{"formula": "orthorhombic AlVTa", "sg": "Imma", "xc": "DFT-HSE06", "density of states within about 0.4 eV of the Fermi level [states/eV per atom]": 0.559, "highest zone-centre vibration of the computed cell [cm⁻¹]": 540.9}
{"formula": "ScAlN2", "sg": "P-4m2", "case": "+2% biaxial strain in the (110) plane", "xc": "PET-MAD-S 1.6+D3(BJ) (machine-learned potential)", "energy relative to the unstrained cell [meV/atom]": 5.310, "mean in-plane stress, positive in tension [GPa]": 3.219}